Simulation summary

the reaction NH3* → NH2* + H* on Ir(111) precovered with 1.9 (Cp) per nm², 1.61 nm² cell; rev-vdW-DF2 (remark: this method missed its lab check on clean surfaces' barriers; the layer has a lower arrangement that the search missed); transition-state energy relative to the adsorbed reactant: 1.16 eV
the reaction MoH2Cp2* → MoHCp2* + H* on Mo(321) precovered with 10.8 H per nm², 1.67 nm² cell; RPBE//rev-vdW-DF2 (remark: an adsorbate's ring lies on the surface, and has nearly left its metal); transition-state energy relative to the adsorbed reactant: 0.09 eV
tetragonal rutile SnO2, Os incorporated on the Sn sublattice, N↑ − N↓ equivalent to 0 μB at q = +2 and 1 μB at q = +1, higher-lying local minimum at q = +1; DFT (r2SCAN) (remark: such barriers missed their lab check, and real ones can be far lower); classical electron capture barrier at charge +2 from the configuration coordinate diagram: 0.12 eV; non-radiative electron-capture barrier by Marcus theory, starting from charge state +2: 0.12 eV; classical barrier for hole capture at charge state +1 (configuration-coordinate diagram): 0.01 eV; Marcus barrier height for hole trapping at the defect with charge +1: 0.01 eV
uncovered GaN(10-10), band of the rock of CH3 bonded to N (the 3rd highest in wavenumber of 3 such; one mode per cell) at the reacting site after the step SiMe3(NMe2) → SiMe3* + NMe2*, slab model with a cell area of 1.0 nm²; r²SCAN+rVV10 (remark: not checked against measurements; the product may have lower forms); IR intensity per cell with the field normal to the surface: 0.0 km/mol
amorphous InGaZnO_x (In/Ga/Zn molar ratio 2/1/1), O atom (bonded to 3 In and 1 Ga at 1.98 to 2.32 Å), sample 8, generated by quenching, no defect introduced; DFT (r2SCAN) (remark: such values missed their lab check; a learned potential made the glass); C_Q(¹⁷O): 2.00 MHz; electric field gradient asymmetry parameter: 0.78
amorphous In-Ga oxide (In:Ga = 3:1), O atom (neighbours In at 2.08 Å (which has 5 O), In at 2.12 Å (5 O), In at 2.12 Å (5 O); 2.68 Å from the defect) at an O vacancy (charge +2; the missing O was bonded to 3 In; nearest metals In at 2.4 Å, In at 2.6 Å, In at 2.8 Å, In at 2.8 Å and Ga at 2.9 Å); LAK on r²SCAN geometries (remark: such values missed their lab check; a learned potential made the glass); C_Q(¹⁷O): 5.73 MHz; electric field gradient asymmetry parameter: 0.13
1L-PtS2 on polar 1L-Ga2Te3 (α-In2Se3 type), commensurate 2×2/√3×√3 heterobilayer, twist angle 30°, strain applied to the polar layer, whose dipole points away from PtS2 on its 6-fold coordinated face; rev-vdW-DF2 (remark: not checked against measurements; rough, as the gap is nearly or fully closed); electrostatic potential jump across the slab, top minus bottom vacuum: -0.965 V
Pca2_1 HfO2 (010) slab in vacuum (4 cation layers), top and bottom surfaces each losing 2 O per 26 Å² cell and gaining 2 F per O lost, polar direction c; one-shot HSE06 on r²SCAN+rVV10 orbitals and geometries (remark: not checked against measurements; the bare film is only metastable; it may have no barrier to the lower form; only metastable); substitution energy per O replaced with 2 F, relative to the clean slab, with HF as reactant and H2O as by-product (negative if exothermic): -2.335 eV; shift in bulk-based ionization potential from the bare-slab value (averaged over both surfaces): 1.03 eV
second transition state in the aqueous cleavage of the Si-O bond of Si(OH)3-OH by acid hydrolysis with H3O⁺, 6 further explicit waters, etchant at 1 mol/L, associative path; at this point: H transfer; ωB97M-V/SMD//B3LYP-D4; Wiberg bond index (WBI) for the Si-O bond to the departing group: 0.43; IAO charge on the central Si atom: 1.89 e; charge of the departing O atom in the intrinsic atomic orbital basis: -0.72 e
reaction HI* → H* + I* on Ru(0001) precovered with 2.5 acac per nm², 1.59 nm² cell, acac: acetylacetonate; rev-vdW-DF2 (remark: this method missed its lab check on clean surfaces' barriers; an adsorbed state may be short-lived; only a state on top of the layer, and a chemisorbed one may have been missed; the layer rearranges into a higher form than its reference, and a lower one may exist; a lower path, on which other bonds change too, may exist; the saddle is mainly another motion than the bond's breaking); transition-state energy relative to the adsorbed reactant: 0.48 eV
Nb3Al (Pm-3n), freestanding NW (wire axis ∥ [111], D = 0.45 nm), Al2Nb6 per period, 8 atoms in total; DFT (r2SCAN) (remark: partly reconstructed from the ideal cut; magnetic here, unlike the bulk, perhaps spuriously); mean change in bond length after relaxation, relative to the as-cut structure: -3.7 %; maximum wire width measured from nucleus to nucleus: 3.5 angstrom
aqueous scission of the Si-Si bond in SiHF-Si by HF together with H3O⁺ on the edge of a 10-atom silicon cage terminated with H, a cluster model of Si (100), associative mechanism, 3 additional explicit waters, preformed etchant complex at 1 mol/L; B3LYP-D4/C-PCM (remark: this method missed its lab check; B3LYP-D4 and ωB97M-V disagree, so the saddle may be misplaced); Gibbs free energy rise ΔG (25 °C, between the two barrier-defining points of ωB97M-V): 130.8 kJ/mol
a-Ga-Zn-O (cation ratio Ga:Zn = 1:5), O atom (bonded to 1 Ga and 3 Zn; 2.90 Å from the defect) at interstitial H (charge -1; as H on metal; nearest metals Zn at 1.7 Å, Zn at 1.8 Å, Zn at 2.8 Å, Zn at 3.3 Å and Zn at 3.4 Å); LAK on r²SCAN geometries (remark: such values missed their lab check; a learned potential made the glass; usually not the lowest form at this charge); C_Q(¹⁷O): -2.65 MHz
transition state of the gas-phase ligand exchange CoCl2 + Al(N(CH3)2)3 → Co(N(CH3)2)Cl + Al(N(CH3)2)2Cl, quartet PES; ωB97X-D3(BJ); forming Al–Cl bond length: 3.97 angstrom; Mayer's bond order for the nascent aluminum-chlorine bond: 0.03
Ti2AlN (P63/mmc), F bound to the N vacancy, nearest neighbors of F: 6 Ti; RPBE on rescaled r²SCAN geometries (remark: not checked against measurements); interstitial F–vacancy binding energy without zero-point correction (positive = attractive): 0.87 eV; vacancy trap binding energy for the fluorine interstitial (attraction positive, r2SCAN ZPVE included): 0.86 eV
H2 adsorbed on Si-terminated NiSi2(111) precovered with 13.0 Si per nm², 1.15 nm² cell; optB88-vdW//rev-vdW-DF2 (remark: the same calculation in rev-vdW-DF2 missed its lab check on clean surfaces); energy of adsorption (negative = exothermic): -0.09 eV; coverage-induced change in adsorption energy from the clean surface (positive if weaker): -0.03 eV
β-Si3N4 (10-10), starting from the bare surface, with 3 O in place of 2 N at 0.8 per nm², recoil ejection of O from the surface, outermost surface O, 2-fold coordinated to Si, one run after a 9.445 eV kick straight out along the normal, lateral cell area 1.32 nm², 0 K; r²SCAN molecular dynamics; upward displacement of the O atom at 5.27 fs: 0.53 angstrom; upward displacement of the O atom at 11.93 fs: 1.06 angstrom; upward displacement of the O atom at 21.81 fs: 1.58 angstrom; upward displacement of the O atom at 33.72 fs: 2.01 angstrom; upward displacement of the O atom at 53.19 fs: 2.53 angstrom; upward displacement of the O atom at 75.65 fs: 3.01 angstrom
O-substituted wurtzite Al0.75Sc0.25N (anion-site fraction 6.25%) with compensating cation vacancies (cation-site fraction 2.08%), (0001)-oriented film at +1% biaxial strain, single Al35Sc12N45O3 special quasirandom structure, lowest unconstrained polarization-switching path found for 48 formula units; HSE06 on r²SCAN+rVV10 geometries; theoretical VBM–CBM gap (at the transition state): 4.18 eV
homogeneous gas reaction in which ReCl5 and SiH(CH3)3 swap ligands to yield ReHCl4 and SiCl(CH3)3; CCSD(T)//ωB97X-D3(BJ) (remark: not checked against measurements; strong spin-orbit coupling is left out); ΔH_rxn at 298 K: -52.5 kJ/mol
isolated Zn adatom on the bare GaAs(110) surface; transition-state theory on PBEsol with r²SCAN+rVV10's prefactor (remark: the same calculation in r2SCAN+rVV10 missed its lab check on barriers); hop frequency per pathway in the easiest direction at 25 °C: 2700 s⁻¹; hop frequency per pathway in the easiest direction at 100 °C: 180000 s⁻¹; hop frequency per pathway in the easiest direction at 250 °C: 2.3e+07 s⁻¹; hop frequency per pathway in the easiest direction at 400 °C: 3.3e+08 s⁻¹
a single Zr adatom on Al(100); RPBE (remark: the same calculation in r2SCAN+rVV10 missed its lab check on barriers); Ed (hopping, easiest direction): 0.642 eV; energy barrier for the exchange mechanism with a surface atom: 0.180 eV
gaseous SnMe, name: methyltin; binary-encounter-Bethe (BEB) theory on G0W0 levels//ωB97X-D3(BJ) (remark: not checked against measurements); σ_ion (total, electron impact, 50 eV): 8.71 Å²; σ_ion (total, electron impact, 70 eV): 8.46 Å²; σ_ion (total, electron impact, 100 eV): 7.67 Å²; σ_ion (total, electron impact, 200 eV): 5.54 Å²; σ_ion (total, electron impact, 500 eV): 3.03 Å²; σ_ion (total, electron impact, 1000 eV): 1.78 Å²
MFM capacitor at V = 0 (film: Pca21 Hf0.5Zr0.5O2 (001), both electrodes: TiN (111) with N termination), 10 cation planes thick, ordered alloy, rock-salt TiN strained to fit the film, abrupt single-domain model, polarization counted from cubic fluorite, at the interface that the polarization points toward; r²SCAN+rVV10 (remark: not checked against measurements; an electrode reconstructed; the film reconstructed here); density of atomic contacts across the interface between film-side Zr and electrode-side N: 7.6 per nm²; d_min(Zr_film–N_electrode): 2.30 angstrom; average Zr(film)–N(electrode) contact distance: 2.60 angstrom; density of atomic contacts across the interface between film-side Zr and electrode-side Ti: 11.4 per nm²; d_min(Zr_film–Ti_electrode): 3.13 angstrom; average Zr(film)–Ti(electrode) contact distance: 3.52 angstrom
rupture of the Si–N linkage upon HF2⁻ attack on Si(OH)3–NH2 (a molecular model of silicon nitride) in aqueous media, plus 4 explicit H2O, etchant conc. 1 M, proceeding associatively; ωB97M-V/C-PCM//B3LYP-D4 (remark: this method missed its lab check; ωB97M-V's Si-N barriers are far below those from measured etch rates); Gibbs free energy barrier at 25 °C (largest rise from the reactants or any preceding minimum): 28.8 kJ/mol; log10 of the per-bond transition state theory rate in s⁻¹ at 25 °C in 1 M etchant: 7.8
β-Ga2O3, Tc incorporated on the Ga sublattice, charge +2, spin 1, on the Ga site with 6 O at a mean 2.00 Å, about C1 symmetry, nucleus: Ga with 6 O at 1.91 to 2.18 Å, 3.17 Å from the atom with the most spin; PBEsol on HSE06 geometries; ⁶⁹Ga nuclear quadrupole coupling eQV_zz/h: 12.1 MHz; Voronoi spin population of the atom: 0.009 electrons
Cu2O (Pn-3m), N on O's site next to interstitial H, charge 0, Cs symmetry, atom: the defect's N, with 1 H and 4 Cu as neighbours; DFT (r2SCAN) (remark: the structure may be metastable in r2SCAN); single-atom spring constant k_max along the stiffest direction with all other atoms clamped: 40.0 eV/Å²; intermediate principal value of the onsite force-constant tensor Φii (all other atoms clamped): 21.3 eV/Å²; on-site force constant along the softest direction (all other atoms fixed): 12.9 eV/Å²
O vacancy with added NH near the interface of amorphous Al2O3 on ZnO(11-20), 0.5 Å into the a-Al2O3 from interface 1; hybrid DFT (HSE06) (remark: one site in one model; the passivant doesn't stay bonded at the defect); integrated spin density in charge state +1: 1 Bohr magnetons; Hirshfeld spin population of the most spin-polarized atom, N, charge state +1: 0.72 Bohr magnetons
WSe2 (6 layers) in stacking configuration AbA→BcB→CaC→AbA→CaC→AbA, bottom-up stacking notation, uppercase anions; optB86b-vdW (remark: not checked against measurements); vacuum-aligned VBM (upper-side vacuum): -5.076 eV; E_CBM − E_vac (top side): -4.034 eV
4H-SiC (P63mc), Ti on Si's site next to interstitial F, 4H polytype, charge 0, spin 1/2, on the quasi-cubic site of Si, about Cs symmetry, nucleus: Si with 4 C at 1.83 to 1.91 Å, 3.23 Å from the atom with the most spin, mean of 2 alike; hybrid DFT (HSE06) (remark: this charge is never the stable one; the isotropic part lacks core polarization); isotropic hyperfine constant a(²⁹Si): -17.4 MHz; anisotropic HF interaction constant b for ²⁹Si (defined by A∥ = a + 2b): -1.05 MHz
single Al atom adsorbed on monolayer 1T-SnS2; HSE06+D3(BJ)//r²SCAN+rVV10 (remark: the same calculation in r2SCAN+rVV10 missed its lab check on metal adatoms; the program warned about an electronic state; may depend on the cell and k-mesh); Eb of the adatom relative to the free atom (negative = bound): -3.605 eV
1T-HfS2 (P-3m1), interstitial Pt; hybrid DFT (HSE06); d_min(Pt–S), q = +4: 2.41 angstrom; d_min(Pt–S), q = +3: 2.41 angstrom; d_min(Pt–S), q = +2: 2.38 angstrom; d_min(Pt–S), q = 0: 2.34 angstrom
the aqueous cleavage of the Si-O bond of SiF3-OSi(OH)3 (a cluster model of SiO2) by OH⁻, 4 further explicit waters, etchant at 1 mol/L, a second alternative to the lowest path found, associative path; ωB97M-V/C-PCM//B3LYP-D4 (remark: this method missed its lab check); Gibbs free energy barrier at 25 °C (largest rise from the reactants or any preceding minimum): 67.6 kJ/mol